At the DFT (r2SCAN) level, an ordered alloy formed by replacing 1 out of every 2 Al atoms with B in aluminium nitride [P6$_3$mc] (wurtzite structure, neutral AlBN$_2$ supercell, space group Cm, B occupying complete (0001) planes) (remark: B has broken a bond, so the cell is no longer wurtzite; good to about 1 Å³) shows a (V$_{alloy}$ − V$_{host}$) per B atom of -5.7 Å3.